DFT results

compound, symmetry, system, theory, result
SnGeO₂, P4/nmm, +3% uniaxial strain along [110], optB88-vdW, cell volume per atom 18 Å3/atom
Ir2NbMoO8, Pm, -, GGA-PBE, formation energy per atom -1.5 eV atom⁻¹
AlLiO₂, R3m, -, HSE06@PBE, calculated band gap 7.1 eV
Pb4IBr7, Cm, -, PBE0, calculated band gap 3.9 eV